First-principles data

Formula	System	Functional	Largest Cl–Sb–O bond angle [degrees]
gaseous SbCl3(OH2)⁺	doublet, cation of: aquatrichloroantimony	ωB97X-D3(BJ)	159